| Crystal | Symmetry | System | Functional | Remark | Result |
|---|---|---|---|---|---|
| RbCrMo2O8 | P-3m1 | - | r2SCAN+SOC | - | Cr orbital magnetic moment (spin quantization axis along c) -0.034 Bohr magnetons |
| Ac2MgRuO6 | Fm-3m | - | r2SCAN+SOC | - | orbital magnetic moment of ruthenium with spins along [1 −1 −1] -0.005 Bohr magnetons; orbital magnetic moment of oxygen with spins along [1 −1 −1] 0.003 Bohr magnetons; orbital magnetic moment of ruthenium with spins along [110] 0.069 Bohr magnetons; orbital magnetic moment of oxygen with spins along [110] 0.004 Bohr magnetons |
| La4Al3Sn | Pmm2 | - | DFT-r2SCAN | - | tin electric field gradient (V_zz) -7.31 ×10²¹ V/m²; asymmetry parameter of the electric field gradient at Sn 0.54 |
| Ti5AuIn4 | P4/mmm | 197Au Mössbauer spectrum | DFT-r2SCAN | - | QS(Au) -2.12 mm/s; gold electric field gradient (V_zz) -20.0 ×10²¹ V/m²; asymmetry parameter of the electric field gradient at Au 0.00 |
| VFeSb | P-3m1 | - | DFT-r2SCAN | - | energy above the convex hull 242 meV/atom; cohesive energy per atom 3.91 eV per atom; DOS at the Fermi level 0.28 per eV per atom; band-structure Sommerfeld coefficient γ_band 1.98 mJ/(mol K²); density ρ 7.83 g/cm3; formation energy with SOC 0.054 eV per atom |
| Pt2InGe2 | C2/m | - | DFT-r2SCAN | - | platinum electric field gradient (V_zz) -14.0 ×10²¹ V/m²; asymmetry parameter of the electric field gradient at Pt 0.94 |
| Ba2BiInSe5 | Cmc21 | - | r2SCAN+SOC | - | intrinsic S at T = 600 K (DOS scattering model) -845 μV/K |
| NiIrO4 | I41md | - | r2SCAN+U | - | unsigned quadrupole coupling constant (QCC) of Ir 451 MHz; position of the highest-frequency peak in the iridium NQR spectrum 236 MHz |
| MoSe2/Bi2Te3 bilayer | - | - | r2SCAN+rVV10 with HSE06 band edges | - | electron barrier from Bi2Te3 into MoSe2 1.306 eV |
| Fm-3m GeTe(110) on Pnma CaZrO3(001) | - | - | r2SCAN+rVV10 with HSE06 band edges | this method missed its lab check | electron barrier from CaZrO3 into GeTe -1.41 eV |
| CuAu-ordered copper aluminium diselenide | - | - | r2SCAN+rVV10 | - | rms atomic displacement of copper per Cartesian direction at 0 K 0.057 Å; rms atomic displacement of aluminum per Cartesian direction at 0 K 0.054 Å; rms atomic displacement of selenium per Cartesian direction at 0 K 0.046 Å |
| TaSbS4 | P2/m | - | r2SCAN+rVV10 | - | daylight transmission at 10 nm thickness 53 % |
| Mo2Rh5Ir | Amm2 | 193Ir Mössbauer spectroscopy | DFT-r2SCAN | - | QS(Ir) -0.72 mm/s; iridium electric field gradient (V_zz) -4.35 ×10²¹ V/m²; asymmetry parameter of the electric field gradient at Ir 0.66 |
| Sr2BiV3O11 | P-1 | manganese replacing vanadium, 2i site at (0.14, 0.11, 0.84), under the growth conditions most favorable for the defect | r2SCAN with HSE06 band edges | - | formation energy at the VBM for charge state +2 -1.31 eV; formation energy at the VBM for charge state +1 -0.35 eV; formation energy at the VBM for charge state 0 1.19 eV; formation energy at the VBM for charge state -1 4.14 eV; formation energy at the VBM for charge state -2 7.29 eV |
| GaCrCl2F | P4/mmm | - | r2SCAN+SOC | - | Cr orbital magnetic moment (spin quantization axis along c) 0.001 Bohr magnetons |
| Ag2Au3Sn2 | P-1 | - | DFT-r2SCAN | - | silver electric field gradient (V_zz) -3.79 ×10²¹ V/m² |
| Yb4Rh7As6 | Im-3m | - | DFT-r2SCAN | - | density of states at the Fermi energy including spin-orbit interaction 1.62 per eV per atom |
| Na2BiF6 | P42/mnm | - | DFT-HSE06 | - | computed lowest direct bandgap 1.47 eV; computed band gap with SOC 1.44 eV |
| Er/InGaP2(001) | - | - | DFT-r2SCAN | - | interface energy per unit area -3.29 J/m² |
| Hf5Fe4Ir | P4/mmm | 193Ir Mössbauer spectrum | DFT-r2SCAN | - | QS(Ir) -1.37 mm/s; iridium electric field gradient (V_zz) -8.50 ×10²¹ V/m²; asymmetry parameter of the electric field gradient at Ir 0.54 |
| diantimony trioxide | Pccn | copper interstitial | r2SCAN with HSE06 band edges | - | triple donor level (3+/2+) above E_v 0.02 eV |
| orthorhombic CaNb2O4(010) on top of trigonal GeO2(10-10) | - | - | r2SCAN+rVV10 | - | work of separation per unit area 1.59 J/m²; shortest interatomic distance across the interface 1.84 Å; interface dipole Δ -2.57 eV |
| Bi12TiO20 | I23 | Pb on Bi's site, in the growth that favours it most | r2SCAN with HSE06 band edges | - | defect formation energy E^f for a mid-gap Fermi level 0.24 eV |
| iron mononitride | F-43m | - | DFT-r2SCAN | - | rms atomic displacement of iron per Cartesian direction at 298 K 0.071 Å; rms atomic displacement of nitrogen per Cartesian direction at 298 K 0.076 Å |